DFT results

| Compound | Space group | Theory | Theoretical band gap [eV] |
|---|---|---|---|
| cubic OsSr₂H₆ | Fm3̄m | HSE06 | 3.68 |